Calculated properties

PBEsol on HSE06 geometries predicts that a substitutional Ni impurity at the Sn site in cassiterite (SnO2) (charge -1, spin 3/2, about D2h symmetry, nucleus: Ni with 6 O at 2.00 to 2.03 Å, part of the defect and with the most spin) (remark: transition-metal guests' couplings missed their lab check; the ground state is unsure; the orbital term is left out, and may be large) has a b(⁶¹Ni) (A∥ = a_iso + 2b) of 13.3 MHz. harmonic transition-state theory on r2SCAN+rVV10//rev-vdW-DF2 predicts that Rh(acac)(CO)2(a) → Rh(CH3C(O)CHC(CH2)O)(CO)2(a) + H(a) over Rh(111) with 11.4 nm⁻² of preadsorbed Al (1.57 nm² cell, acac: acetylacetonate) (remark: the same calculation in rev-vdW-DF2 missed its lab check on clean surfaces' barriers; the layer has a lower arrangement that the search missed; the surface itself rearranges; the search may have missed a lower arrangement of the layer; the slab's lower magnetic state isn't used; may be too fast, as any rise to the separated fragments isn't counted; further bonds break past the saddle) has a common logarithm of the reaction probability per molecule striking the surface from the gas at 300 °C of 0.0. DFT (LDA) predicts that cerium-doped ZrO2, monoclinic P21/c polymorph, 12.5% cation-site doping (on a (001) polar-phase template at +2% epitaxial strain, in its own energetically favored orientation, one Zr28Ce4O64 quasirandom configuration) (remark: not checked against measurements) has an energy relative to the polar o-phase (Pca2_1) film of -45.8 meV per formula unit. DFT-r2SCAN gives interstitial C at the Σ5 (310)[001] symmetric tilt grain boundary in bcc Mo (one C atom per 0.31 nm² of GB area, tension normal to the GB at 0 K, lateral lattice parameters fixed, 52-site bicrystal, minimum width 5.2 Å, GB spacing 13 Å) (remark: not checked against measurements; usually a few % past an instability) a peak normal stress σ_max in an ab initio tensile test of 33.6 GPa. r2SCAN+rVV10 gives the etch reaction AgCl(s) + HCOOH(g) → Ag(HCOO)(g) + HCl(g) of bulk AgCl crystal (space group Fm-3m) an overall reaction energy, normalized per atom removed of 3.06 eV. HSE06-D3//r2SCAN+rVV10 gives InMe3 adsorbed on InP(100)-(2×2), ending in P dimers with one H each (molecular adsorption, coverage 0.72 nm⁻²) (remark: not checked against measurements; at best metastable, as a reacted form is lower in r2SCAN+rVV10) a binding energy to the surface (negative if bound) of -1.16 eV. r2SCAN on HSE06 geometries predicts that a substitutional W impurity at the Hf site neighboring a substitutional Y impurity at the Zr site in HfZrO4 (space group Pc, no. 7) (polar orthorhombic phase, Hf and Zr in alternate (001) planes, charge -1, spin 1, about C1 symmetry, nucleus: O with 1 W at 2.05 Å, 1 Hf at 2.14 Å and 1 Zr at 2.16 Å, 2.05 Å from the atom with the most spin) has a quadrupolar coupling constant χ of oxygen-17 of 2.65 MHz and an atomic spin population (Voronoi partitioning) of 0.074 electrons. RPBE//rev-vdW-DF2 gives the reaction Ru(EtCp)2* + H* → Ru(EtCp)* + EtCpH* on Al/Ru-terminated RuAl(110) (EtCpH: 1-ethylcyclopentadiene) (remark: this method puts whole depositions too far uphill) a reaction energy with each species adsorbed separately of -0.86 eV. DFT-PBEsol predicts that the band of the bend of OH bonded to two Hf (the higher in wavenumber of 2 such; 2 modes per cell) at the reacting site before the step O-H* + Si2Cl6 → O-Si(SiCl3)Cl2* + HCl (SiCl3 = trichlorosilyl) on hydroxylated monoclinic HfO2(-111), with 2.3 terminal OH and 2.3 bridging OH per nm² (1.3 nm² cell) (remark: not checked against measurements; rough, from few k-points) has an IR intensity per cell summed over both in-plane directions of 220 km/mol. r2SCAN on HSE06 geometries gives a substitutional N impurity at the As site neighboring a substitutional O impurity at the As site in zincblende GaAs (space group F-43m, no. 216) (charge 0, spin 1/2, about Cs symmetry, nucleus: N with 4 Ga at 2.03 to 2.07 Å, part of the defect, 2.07 Å from the atom with the most spin) (remark: this charge is never the stable one) a CQ(¹⁴N) of -0.35 MHz and an atomic spin population (Voronoi partitioning) of 0.087 electrons. DFT-r2SCAN gives a substitutional Pt impurity at the N site in Nb2N (space group P-31m, no. 162) (lowest-energy inequivalent site, rich limits bounded by the elemental phases or spontaneous vacancy formation, competing compounds not considered) (remark: not checked against measurements) a heat of solution of bulk platinum at the Nb-rich limit of 3.58 eV and a heat of solution of bulk platinum at the N-rich limit of 6.73 eV. ωB97M-V/C-PCM//B3LYP-D4 predicts that the Si-O bond-breaking step in wet etching of low-k SiCOH (modeled by the Si(CH3)(OH)2-OSiH3 cluster) by aqueous OH⁻ (explicit solvation by 4 further H2O, 1 mol dm⁻³ etchant, by an associative mechanism) (remark: this method missed its lab check) has a free energy of the pre-reaction complex with respect to the isolated reactants at 25 °C of -14.5 kJ mol⁻¹, a ΔG of TS1 for Si-O bond formation at 25 °C with respect to the separate reactants of 44.8 kJ mol⁻¹, a free energy of the adduct intermediate relative to the isolated reactants at 25 °C of 26.2 kJ mol⁻¹, a ΔG of TS2 vs. separated reactants (Si–O cleavage, 25 °C) of 36.9 kJ mol⁻¹ and a product-complex free energy at 25 °C, referenced to the free reactants of -16.6 kJ mol⁻¹. DFT-r2SCAN predicts that GaSb (F-43m) at a substitutional Sn doping level of 2.7×10²⁰ cm⁻³ (Ga-site dopant fraction x = 1.56%) (neutral impurity under periodic boundary conditions, site-symmetry group -43m, cell constrained to the undoped r2SCAN+rVV10 lattice) (remark: not checked against measurements) has a mean radius R1 of the first coordination shell of Sn of 2.802 Å, a Sn offset from the regular lattice position of 0.00 Å and a mean NN distance dNN of the replaced atom (undoped host) of 2.643 Å. DFT-r2SCAN predicts that an In atom (bonded to 4 O; to 6 O without the defect; 3.30 Å from the defect) at interstitial H (charge -1; as a hydroxyl; nearest metals Ga at 2.5 Å, In at 2.6 Å, Ga at 2.8 Å, In at 2.9 Å and Ga at 2.9 Å) in non-crystalline In-Ga oxide of metal composition In:Ga = 1:2 (remark: such values missed their lab check, which had only other elements; a learned potential made the glass; metals trap two of the electrons, and in HSE06 such forms are almost never as stable as charge +1; includes a lasting rearrangement of the glass) has a QCC C_Q for In-115 of -335 MHz and a ηQ of 0.40. transition-state theory with Eckart tunneling on PBE0-D3(BJ)//ωB97X-D3(BJ) (ωB97X-V for some structures) gives gas-phase [Ni(tmeda)Cl2] + OH ⟶ [Ni(CH3N(CH2)CH2CH2N(CH3)CH3)Cl2] + H2O (tmeda: tetramethylethylenediamine) (remark: not checked against measurements; spin-contaminated) a log10 k_HPL at 100 °C (k in cm³/molecule/s) of -16.6, a log10 k_HPL at 200 °C (k in cm³/molecule/s) of -16.2, a log10 k_HPL at 300 °C (k in cm³/molecule/s) of -15.8 and a log10 k_HPL at 400 °C (k in cm³/molecule/s) of -15.6. HISS gives Cl on O's site in amorphous Ga-Zn oxide (Ga:Zn = 5:1) (at an O site originally bonded to Ga at 1.81 Å, Ga at 1.92 Å, Zn at 2.02 Å) (remark: a learned potential made the glass; not checked against measurements; one site in one model) a Fermi level, counted upwards from the conduction band minimum, at which the ion takes two electrons and parts into a neutral O vacancy and a distant ion (charge +1) of -0.53 eV. r2SCAN+rVV10 gives the reaction O-InEt2* + O3 → O-InEt(OOOEt)* (oxidant's insertion; following O-H* + InEt3 → O-InEt2* + C2H6; the grafted In is bonded to one O and one OH of the surface) on α-cristobalite SiO2(101) surface with a single-silanol density of 4.9 nm⁻² (1.63 nm² surface cell) (remark: not checked against measurements; its electronic state is in doubt; one determinant describes ozone poorly) a transition-state energy relative to the separated reactants of -1.10 eV and a reverse barrier of 2.12 eV. PBEsol on HSE06 geometries gives a substitutional P impurity at the Si site neighboring a substitutional Ti impurity at the Si site in beta-Si3N4 (charge -2, spin 1/2, about C1 symmetry, nucleus: P with 3 N at 1.66 to 1.77 Å, part of the defect, 3.25 Å from the atom with the most spin) (remark: the isotropic part lacks core polarization; in a test radical the isotropic part was over 25% off the all-electron value) an A_iso(³¹P) of 84.8 MHz and a ³¹P dipolar HFC A_dip (A∥ = A_iso + 2A_dip) of 10.3 MHz. DFT-PBEsol predicts that Ni60Al15C25 as a non-crystalline solid (MQ structure, ferromagnetic initial magnetization) (remark: some light atoms bonded to each other; a learned potential made the glass) has a minimum Al–Al pair distance r_min of 2.58 Å, a smallest distance between aluminum and carbon atoms of 2.03 Å, a smallest distance between aluminum and nickel atoms of 2.27 Å, a minimum C–C pair distance r_min of 1.36 Å, a smallest distance between carbon and nickel atoms of 1.81 Å and a minimum Ni–Ni pair distance r_min of 2.24 Å. r2SCAN on an unrelaxed geometry taken from a crystal gives gaseous Ti(C12H21Si)2(NH2) (C12H21Si has SMILES Cc1c(C)c([Si](C)(C)C)[c-](C)c1C) (of the crystal in space group P-1, Z = 2 (primitive cell)) an energy of the S = 3/2 state relative to the S = 1/2 state of 333 kJ mol⁻¹. r2SCAN+rVV10 predicts that the reaction Zn-O + CH3OH → Zn-OCH3 + H-O of one molecule with one Zn-O bond in amorphous InGaZnO4 (at one 1.99 Å bond picked for a low product, with the attacked Zn bonded to 5 O, and the leaving O to 1 Ga, 2 Zn and 1 In at angles of 88°, 104° and 137° to the bond) (remark: a learned potential made the glass; other bonds change too; the molecule splits at another bond first; the attacked bond doesn't fully break) has a change in zero-point energy on reaction (from the free molecule and the empty glass) of 0.08 eV. HISS gives substitutional Si neighboring H in an interstitial position in C (space group Fd-3m, no. 227) (μ_tot(q = 0) = 1 μB, μ_tot(q = -1) = 0 μB, q = -1 in a metastable atomic configuration) (remark: the pair isn't bound at some charges) a configuration-coordinate difference ΔQ between the q = 0 and q = -1 equilibrium geometries of 0.37 amu^½ Å and a peak atomic displacement for the 0/-1 charge-state pair of 0.05 Å. LAK on r2SCAN geometries gives a Zn atom (bonded to 4 O; 2.44 Å from the defect) at interstitial H (charge +1; as a hydroxyl; nearest metals Zn at 2.4 Å, Zn at 2.4 Å, In at 2.6 Å, Ga at 2.7 Å and In at 2.9 Å) in amorphous oxide with a metal composition of In:Ga:Zn = 5:1:6 (remark: such values missed their lab check; a learned potential made the glass) a zinc-67 quadrupolar coupling C_Q of 19.6 MHz. ωB97M-V/SMD//B3LYP-D4 predicts that the second intermediate (Int2) in aqueous F⁻ cleavage of the Si-Si bond in the Si(SiH3)(OH)2-SiH3 silicon cluster model (6 further explicit waters, etchant at 1 mol/L, associative path; at this point: with the bond broken and a new group on the center) has a net atomic charge of the silicon centre from intrinsic atomic orbitals of 1.56 e, a q_IAO(leaving Si) of -0.26 e and a Wiberg index of the Si–F bond just formed of 0.57.